Simulation summary

According to r2SCAN+SOC, Mo2Sb3 (C2/m) has a mean density of states in a window of roughly ±0.2 eV centred on E_F of 0.394 states/eV per atom.

According to PBEsol, a (10-10)-oriented ordered Sr0.5Ca0.5F surface (R-3m) (film 11.8 angstroms in thickness) has a mean density of states in a window of roughly ±0.2 eV centred on E_F of 0.325 states/eV per atom.

According to r2SCAN, a (100)-oriented Ag3Sn surface (I4/mmm) (film 8.4 angstroms in thickness) (remark: doubtful: the k-mesh, or the interpolation on it, may be too coarse) has a mean density of states in a window of roughly ±0.2 eV centred on E_F of 0.411 states/eV per atom.

At the vdW-DF2 level, a (11-20)-oriented MgSc2Pd4Sn surface (R-3m) (film 4.6 angstroms in thickness) (remark: doubtful) shows a mean density of states in a window of roughly ±0.2 eV centred on E_F of 0.602 states/eV per atom.

At the r2SCAN level, the (001) surface of Au2GeBi2 (P-1) (9.0 Å film) shows a mean density of states in a window of roughly ±0.2 eV centred on E_F of 0.431 states/eV per atom.

At the LDA level, a (001)-oriented BaYBi surface (I4/mmm) (film 9.1 angstroms in thickness) shows a mean density of states in a window of roughly ±0.2 eV centred on E_F of 1.625 states/eV per atom.

At the PBEsol level, a (110)-oriented Ti3Se4 surface (C2/m) (film 6.7 angstroms in thickness) shows a mean density of states in a window of roughly ±0.2 eV centred on E_F of 0.876 states/eV per atom.

According to vdW-DF-C09, a (10-10)-oriented La6IrCo surface (R-3) (film 5.9 angstroms in thickness) has a mean density of states in a window of roughly ±0.2 eV centred on E_F of 1.105 states/eV per atom.

According to PBEsol, a (100)-oriented Hf6FeNi surface (I4/mmm) (film 8.9 angstroms in thickness) has a mean density of states in a window of roughly ±0.2 eV centred on E_F of 1.026 states/eV per atom.

At the rVV10 level, Sr2GeAsSb (P-1) shows a mean density of states in a window of roughly ±0.2 eV centred on E_F of 0.144 states/eV per atom.

At the LDA level, a (11-20)-oriented Ni2AuSn4 surface (R-3m) (film 10.5 angstroms in thickness) shows a mean density of states in a window of roughly ±0.2 eV centred on E_F of 0.497 states/eV per atom.

According to HSE06, the (11-20) surface of Ti2AgAl3 (P3m1) (5.8 Å film) has a mean density of states in a window of roughly ±0.2 eV centred on E_F of 0.497 states/eV per atom.

At the optPBE-vdW level, Ta3Ge2 (P4/mbm) shows a mean density of states in a window of roughly ±0.2 eV centred on E_F of 0.551 states/eV per atom.

At the r2SCAN level, the (100) surface of BaZnAlSi2 (I-4m2) (6.7 Å film) shows a mean density of states in a window of roughly ±0.2 eV centred on E_F of 0.471 states/eV per atom.

At the HSE06 level, Ho2SbO2 (I4/mmm) shows a mean density of states in a window of roughly ±0.2 eV centred on E_F of 0.773 states/eV per atom, a spin polarization near the Fermi level of -86.74 % and a largest local magnetic moment (spin contribution) of 3.832 Bohr magnetons.

According to PBEsol, a (110)-oriented Hf3Se surface (Cmcm) (film 10.1 angstroms in thickness) has a mean density of states in a window of roughly ±0.2 eV centred on E_F of 0.986 states/eV per atom.